DFT results

According to LDA, a sheet of SbVS4 (space group P2/m) (3 layers) (remark: doubtful) has a density of states within about 0.2 eV of the Fermi energy of 0.344 states/eV per atom. At the HSE06 level, trigonal LaScNi2Ga2 (space group P-3m1) shows a density of states within about 0.2 eV of the Fermi energy of 0.678 states/eV per atom. According to HSE06, the (001) surface plane of orthorhombic IrGe4 (space group Ccce) (film thickness 11.4 Å) has a density of states within about 0.2 eV of the Fermi energy of 0.339 states/eV per atom. At the HSE12s level, rhombohedral Pd2NiAu (space group R-3m) shows a density of states within about 0.2 eV of the Fermi energy of 0.252 states/eV per atom, a spin polarization around the Fermi energy of -12.56 % and a maximum local spin moment of 1.581 μ_B. According to HSE06, tetragonal Ag4CuIn (space group P4/mmm) has a density of states within about 0.2 eV of the Fermi energy of 0.264 states/eV per atom. According to HSE06, the (100) surface of V10Mn (space group C2/m) (6.9 Å film) has a density of states within about 0.2 eV of the Fermi energy of 0.830 states/eV per atom. At the PBEsol level, the (10-10) surface plane of C14 Laves phase CaCd2 (film thickness 10.3 Å) shows a density of states within about 0.2 eV of the Fermi energy of 0.630 states/eV per atom. At the LDA level, the (110) surface of SnTe3 (space group P4/mmm) (18.9 Å film) shows a density of states within about 0.2 eV of the Fermi energy of 0.429 states/eV per atom. At the r2SCAN+SOC level, rhombohedral La2PtPd (space group R-3m) shows a density of states within about 0.2 eV of the Fermi energy of 0.503 states/eV per atom and a mean magnitude of the group velocity on the Fermi surface of 4.691 10⁵ m/s. According to HSE12s, the (10-10) surface of Sc6IrAs2 (space group P-62m) (19.0 Å film) has a density of states within about 0.2 eV of the Fermi energy of 0.759 states/eV per atom. According to PBEsol, the (11-20) surface plane of rhombohedral Co4Pd (space group R-3m) (film thickness 7.6 Å) has a density of states within about 0.2 eV of the Fermi energy of 1.003 states/eV per atom, a spin polarization around the Fermi energy of -70.39 % and a maximum local spin moment of 1.961 μ_B. At the HSEsol level, a slab cut parallel to the (100) plane of MnCo4Ni4 (around 11 Å in thickness, indices relative to the ordered structure's axes, outermost Ni exchanged for Pd) shows a density of states within about 0.2 eV of the Fermi energy of 0.208 states/eV per atom, a spin polarization around the Fermi energy of 0.00 % and a maximum local spin moment of 4.023 μ_B. At the r2SCAN level, the (100) surface plane of monoclinic Sc6Zr2O (space group C2/m) (film thickness 11.6 Å) shows a density of states within about 0.2 eV of the Fermi energy of 1.041 states/eV per atom. According to BEEF-vdW, the (10-10) surface plane of rhombohedral Sc2GeSe (space group R-3m) (film thickness 6.6 Å) has a density of states within about 0.2 eV of the Fermi energy of 0.652 states/eV per atom. According to HSE06, the (100) surface of Sc3NiC4 (space group Immm) (6.8 Å film) has a density of states within about 0.2 eV of the Fermi energy of 0.281 states/eV per atom. According to r2SCAN, the (100) surface of AgSn5 (space group Cmmm) (5.0 Å film) has a density of states within about 0.2 eV of the Fermi energy of 0.384 states/eV per atom. According to r2SCAN, trigonal Ru3CuAl2 (space group P-3m1) has a density of states within about 0.2 eV of the Fermi energy of 1.027 states/eV per atom. According to LDA, the (010) surface plane of monoclinic Zr2Ti3Ge4 (space group P21/c) (film thickness 10.3 Å) has a density of states within about 0.2 eV of the Fermi energy of 0.813 states/eV per atom. According to r2SCAN, the (010) surface plane of orthorhombic Ba2Ag (space group Pnma) (film thickness 4.8 Å) has a density of states within about 0.2 eV of the Fermi energy of 0.884 states/eV per atom. According to HSE06, the (100) surface of Mg5Au3 (space group I4/mcm) (10.6 Å film) has a density of states within about 0.2 eV of the Fermi energy of 0.336 states/eV per atom. At the PBEsol level, the (11-20) surface plane of hexagonal PtPd5 (space group P-6m2) (film thickness 4.1 Å) shows a density of states within about 0.2 eV of the Fermi energy of 2.608 states/eV per atom. According to PBEsol, a slab cut parallel to the (100) plane of FePt8 (~8 Å thick ({110} of the parent cubic lattice), outermost Pt replaced by Ag) has a density of states within about 0.2 eV of the Fermi energy of 0.659 states/eV per atom, a spin polarization around the Fermi energy of -20.43 % and a maximum local spin moment of 3.236 μ_B. At the LDA level, a (100) film of Sc2Te (about 8 Å thick) shows a density of states within about 0.2 eV of the Fermi energy of 1.427 states/eV per atom. According to r2SCAN+D3(BJ), tetragonal YRh2Zn2 (space group P4/mbm) has a density of states within about 0.2 eV of the Fermi energy of 0.289 states/eV per atom. According to r2SCAN, the (10-10) surface plane of trigonal HfZr2Ru3 (space group P-3m1) (film thickness 3.9 Å) has a density of states within about 0.2 eV of the Fermi energy of 0.924 states/eV per atom. At the HSE06 level, the (100) surface plane of tetragonal PdCo2Ge2 (space group P4/mbm) (film thickness 6.8 Å) shows a density of states within about 0.2 eV of the Fermi energy of 0.259 states/eV per atom, a spin polarization around the Fermi energy of -6.56 % and a maximum local spin moment of 1.905 μ_B. At the PBEsol level, the (110) surface plane of cubic TiCrIrZn (space group F-43m) (film thickness 10.7 Å) shows a density of states within about 0.2 eV of the Fermi energy of 0.667 states/eV per atom, a spin polarization around the Fermi energy of -13.17 % and a maximum local spin moment of 3.096 μ_B. At the SG4 level, the (010) surface plane of orthorhombic PdCu5Zn6 (space group Cmmm) (film thickness 17.2 Å) shows a density of states within about 0.2 eV of the Fermi energy of 0.319 states/eV per atom. According to r2SCAN, the (100) surface plane of tetragonal VGeSb (space group P4/nmm) (film thickness 9.0 Å) has a density of states within about 0.2 eV of the Fermi energy of 0.444 states/eV per atom, a spin polarization around the Fermi energy of -48.29 % and a maximum local spin moment of 1.727 μ_B. At the r2SCAN level, the (11-20) surface of Mo4GaGeC2 (space group P-6m2) (7.7 Å film) shows a density of states within about 0.2 eV of the Fermi energy of 0.553 states/eV per atom. According to r2SCAN, the (11-20) surface plane of rhombohedral Mn3Fe3Co (space group R3m) (film thickness 6.1 Å) (remark: not the ground state) has a density of states within about 0.2 eV of the Fermi energy of 0.635 states/eV per atom, a spin polarization around the Fermi energy of -51.95 % and a maximum local spin moment of 4.197 μ_B. According to optB88-vdW, the (100) surface plane of tetragonal BaSr8Ca4 (space group I4/m) (film thickness 14.8 Å) has a density of states within about 0.2 eV of the Fermi energy of 1.373 states/eV per atom.